Calculated properties

crystal  symmetry  system  functional  remark  result
In9Y2Mg  P4/mmm  neutral indium vacancy (V_In) (site 1 of 4), 24-atom simulation cell, with respect to the elemental phases  GGA-PBEsol  doubtful  E_f 0.56 eV
Ag3KRb2C6  C2/m  -  r²SCAN  -  directionally averaged hole effective mass (harmonic mean) 1.002 mₑ; shear modulus (VRH average) 14.12 GPa; Young's modulus (Voigt–Reuss–Hill average) 36.64 GPa; mixing enthalpy with respect to P4/mmm KAgC2 and P4/mmm RbAgC2 2.774 meV atom⁻¹; Poisson's ratio from the Hill-averaged bulk and shear moduli 0.297; longitudinal sound velocity v_l (polycrystalline) 3.884 km/s
MnSeTe  P3m1  2D slab, 3L  LDA  -  cleavage energy 0.30 J m-2
ZnSrBaP2  Cmc21  (100) face, 4.2-Å-thick slab  r²SCAN  -  average nearest-neighbor distance 2.595 angstrom; height difference between the highest and lowest nuclei in the film 6.308 angstrom; minimum distance between any two atoms 2.345 angstrom